{"formula": "Cu2Mg2Hg3CdGa2Te10", "sg": "#5", "case": "(130) surface", "xc": "r²SCAN+rVV10", "remark": "perhaps lowered by a distortion", "surface energy [J/m²]": 0.52}
{"formula": "B8 beryllium selenide", "xc": "HSE06 hybrid DFT", "computed band gap [eV]": 1.04, "measured": "BeSe (adamantine, F-43m): band gap 4.3 eV (300 K)"}
{"formula": "CsSnSb", "sg": "#186", "case": "temperature: 600, bands: hse06, carriers: electrons, doping: 19", "xc": "r²SCAN's bands fitted to HSE06's (with spin-orbit coupling)", "band gap of the bands used, in HSE06 with spin-orbit coupling [eV]": 0.47}
{"formula": "CaTe2", "sg": "#58", "xc": "r2SCAN meta-GGA", "density [g/cm³]": 4.39, "energy above competing phases [meV/atom]": 109, "cohesive energy [eV/atom]": 3.38}
{"formula": "Sc3B3N", "sg": "#12", "case": "(021) surface", "xc": "DFT (PBEsol)", "work function [eV]": 3.09}
{"formula": "NiAs-type IrSn", "xc": "r2SCAN meta-GGA", "shear modulus [GPa]": 63, "Young's modulus [GPa]": 168}
{"formula": "Pb4Hf3TiO12", "sg": "#7", "xc": "MPB, on r²SCAN with the gap of HSE06", "least pitch of two waveguides at 532 nm [nm]": 653}
{"formula": "tetragonal thallium indium diselenide", "xc": "r²SCAN+rVV10", "density [g/cm³]": 7.11, "energy above competing phases [meV/atom]": -41, "cohesive energy [eV/atom]": 3.27, "measured": "density 7.18 g/cm³ (tetragonal, single crystal, 293 K)"}